According to DFT (PBEsol), TiNiAl2 (Pmc21) (+1% biaxial strain in the (100) plane) has an atomic volume of 14.2 Å³ per atom.